First-principles data

HISS run on Ba3Y [P-6m2] finished: lowest ω_opt(Γ) (< 0 if imaginary) = 18.86 cm^-1